At the r2SCAN+rVV10 level, I4/mmm WSi2(001) on Pm-3m BaSnO3(100) (remark: this method failed a lab check: work of separation) shows a work of separation of 2.42 J/m².